NaNiO2 (Pmmn), (100) face, film thickness 5.6 Å / DFT (r2SCAN) / avg. NN distance rNN: 1.959 Å / slab thickness d between the centres of the outermost atoms: 4.418 Å / minimum distance between any two atoms: 1.779 Å
LaYNi4Sn2 (P-6m2), (11-20) face, film thickness 10.9 Å / DFT (r2SCAN) / avg. NN distance rNN: 2.608 Å / slab thickness d between the centres of the outermost atoms: 9.005 Å / minimum distance between any two atoms: 2.515 Å
BaPdAlSi2 (I-4m2), (100) surface, 4.3 Å film / DFT (r2SCAN) / avg. NN distance rNN: 2.621 Å / slab thickness d between the centres of the outermost atoms: 2.963 Å / minimum distance between any two atoms: 2.390 Å
CaMg6Zn6 (P6/mmm), (10-11) face, film thickness 8.4 Å / DFT (r2SCAN) / avg. NN distance rNN: 2.785 Å / slab thickness d between the centres of the outermost atoms: 7.712 Å / minimum distance between any two atoms: 2.591 Å
Sr2CoTcO6 (I4/m), (100) face, film thickness 5.5 Å / DFT (r2SCAN) (remark: not the ground state) / avg. NN distance rNN: 1.937 Å / slab thickness d between the centres of the outermost atoms: 5.333 Å / minimum distance between any two atoms: 1.735 Å
B5As3Sb2 (C2), (100) face, film thickness 11.7 Å / DFT (r2SCAN) / avg. NN distance rNN: 2.015 Å / slab thickness d between the centres of the outermost atoms: 11.27 Å / minimum distance between any two atoms: 1.595 Å
HfO2 (P42/nmc), (100) face, film thickness 5.3 Å / DFT (r2SCAN) (remark: doubtful: the cell's symmetry or starting geometry may have kept it from a lower structure) / avg. NN distance rNN: 2.059 Å / slab thickness d between the centres of the outermost atoms: 3.744 Å / minimum distance between any two atoms: 2.025 Å
In2AlAs2Sb (Cm), (010) surface, 10.8 Å film / hybrid DFT (HSE06) / avg. NN distance rNN: 2.551 Å / slab thickness d between the centres of the outermost atoms: 9.489 Å / minimum distance between any two atoms: 2.418 Å
W8Mo (I4/mmm), (110) face, film thickness 6.7 Å / DFT (r2SCAN) / avg. NN distance rNN: 2.683 Å / slab thickness d between the centres of the outermost atoms: 4.334 Å / minimum distance between any two atoms: 2.679 Å
VSn2S2Se4 (Cm), atomically thin sheet, 2-layer slab / rVV10 / avg. NN distance rNN: 2.562 Å / vertical height h between the lowest and highest atoms: 9.571 Å / mean interlayer d-spacing: 5.938 Å
HfNi2B2 (I4/mmm), (100) face, film thickness 10.2 Å / DFT (r2SCAN) / avg. NN distance rNN: 2.041 Å / slab thickness d between the centres of the outermost atoms: 8.473 Å / minimum distance between any two atoms: 1.747 Å
CoPtCu2 (P4mm), (110) face, film thickness 7.5 Å / DFT (PBEsol) / avg. NN distance rNN: 2.443 Å / slab thickness d between the centres of the outermost atoms: 5.726 Å / minimum distance between any two atoms: 2.404 Å